Simulation summary

formula	symmetry	method	result
orthorhombic MgRh2P	Pnma, No. 62	DFT-r2SCAN	field gradient Vzz (P) -2.20 ×10²¹ V/m²; field gradient's asymmetry (P) 0.87
trigonal ScTi3Sn2C2	P3m1, No. 156	DFT-r2SCAN	field gradient Vzz (Sc) 1.68 ×10²¹ V/m²; field gradient's asymmetry (Sc) 0.00; quadrupole coupling size (Sc) 8.93 MHz; highest NQR line (Sc) 1.91 MHz